First-principles data

[GGA-PBE] LuHfIr2Ge (Imm2): density = 14.34 g/cm³, energy above competing phases = 162 meV/atom, cohesive energy = 6.56 eV/atom, states at Fermi level = 0.62 per eV per atom